r²SCAN run on LaOsC₂ [Amm2, #38] finished: cell volume per atom = 15.4 A^3/atom
r2SCAN+rVV10 run on K3Si2F11 [Cmme] finished: formation energy from the elements = -3.40 eV/atom
r²SCAN run on Mn₃Al₂Si₄ [C222, #21] finished: net spin moment = 0.00 μ_B/atom
r2SCAN+rVV10 run on LiAg₃Te₂ [P-1, #2] finished: formation energy from the elements = -0.33 eV/atom
r²SCAN run on Li₂(ClO₂)(ClO₄) [Pmn2₁, #31] finished: crystallographic density D_x = 2.36 g cm⁻³, formation energy with respect to competing phases = 158 meV per atom, cohesion energy = 2.97 eV/atom [expt.: Li2(ClO2)(ClO4) (phase not stated): density 2.631 g/cm³ (293 K)]
GGA-PBE run on Co₂P [Fm-3m, #225] finished: formation energy from the elements = -0.58 eV/atom [expt.: Co2P (Pnma): formation enthalpy -45 kcal/mol (298 K)]
r2SCAN+rVV10 run on BaTa₂WSe₆ [P6₃22, #182] finished: net spin moment = 0.00 μ_B/atom
r²SCAN run on RbK₄NaO₃ [P4/nmm, #129] finished: cell volume per atom = 20.3 A^3/atom
r²SCAN run on CuNi₂Pd₃Te₄ [Cm, #8], nonmagnetic calculation finished: compression modulus = 95 GPa
r2SCAN+U run on CaVO3 [P-1] finished: cell volume per atom = 10.8 A^3/atom
r2SCAN+rVV10 run on Y₂Bi₂Th₃O₁₂ [I4/mmm, #139] finished: cell volume per atom = 15.0 A^3/atom
GGA-PBE run on TiMn₆Ge₆ [Immm, #71] finished: cell volume per atom = 14.0 A^3/atom